First-principles data

## InSiS₃ (C2/m)
MACE-MPA-0+D3(BJ) (machine-learned potential) results
atomic volume: 21.9 Å3/atom

## PtMo (P2₁/m)
LDA results
remark: doubtful: it includes the strain energy of another functional's geometry
E_form: -0.19 eV per atom

## ordered WGe₀.₅Si₁.₅ (P4mm)
r2SCAN results
density: 10.51 g/cm^3
mean nearest-neighbour (NN) spacing: 2.591 Å
a-axis length: 3.239 Å
lattice parameter c: 7.905 Å
average nearest-neighbor distance at the 12-coordinate W site: 2.737 Å

## Sn₂Ge₂SSe₃ (R3m)
MACE-MPA-0 (machine-learned potential) results
G_VRH: 10.40 GPa
Young's modulus E in the Hill approximation: 26.64 GPa
C11: 67.29 GPa
C12: 22.42 GPa
C13: 19.73 GPa
C33: 12.88 GPa

## NbSi₂C₃ (P6₃mc)
HSE06 results
mean density of states in a window of roughly ±0.4 eV centred on E_F: 0.256 states/eV per atom

## Al₂SrC₂ (P3̄m1)
r2SCAN results
m_e*: 0.36 m0

## TiRuHfSi₂ (I4̄m2)
HSE06 results
C33: 325.0 GPa
C44: 70.74 GPa
VRH Poisson's ratio: 0.343
polycrystalline P-wave velocity: 5.776 km/s
shear sound speed (polycrystalline): 2.824 km/s
Debye temperature derived from elastic moduli: 377.5 K

## Cu₃Mg₂P (R3̄m), on the lattice of Mg2Cu3As
r2SCAN results
mean density of states in a window of roughly ±0.2 eV centred on E_F: 0.257 states/eV per atom